Computed values

With DFT (PBE), we obtain for CsNaI₂ (space group P3̄m1) a mean electron effective mass of 0.32 electron masses.

Calculations on Mg₂Cd₂HgSe₅ (space group R3m) with PBE+D3(BJ) yield a hole mass (harmonic mean over directions) of 0.182 m_e.

With Stillinger-Weber (force field), we obtain for Cd₃Hg₃SeTe₅ (space group Cm) a bulk modulus of 44 GPa.

With LDA (VWN), we obtain for Fe₁₃Mn₃ (space group P4/mmm) a density of states within about 0.4 eV of the Fermi level of 1.226 states/eV per atom, a spin polarisation near the Fermi level of 39.16 % and a largest spin moment on one atom of 2.208 μB.